First-principles data

Within DFT-HSE06, LaS6ScY2 [R3] is found to have a calculated bandgap of 3.28 eV.
Within DFT-r2SCAN, titanium(III) nitride is found to have a 11 component of the elastic stiffness tensor in Voigt notation of 621 GPa, a 12 component of the elastic stiffness tensor in Voigt notation of 136 GPa and a 44 component of the elastic stiffness tensor in Voigt notation of 179 GPa. Experiment gives it a C11 of 625 GPa (cubic), a C12 of 165 GPa (cubic) and a C44 of 170 GPa (cubic).
Within r²SCAN+rVV10, Br5ClCs2Ta [I4mm] is found to have a band center ε_3p − E_VBM of occupied Cl states of -4.65 eV.
Sc4Mg3Ru [P4/mmm] was studied in DFT-r2SCAN, where its interband ε_2 at 0.5 eV equals 68, its interband ε_2 at 0.75 eV equals 50, its interband ε_2 at 1 eV equals 30, its interband ε_2 at 1.25 eV equals 23, its interband ε_2 at 1.5 eV equals 20 and its interband ε_2 at 2 eV equals 15.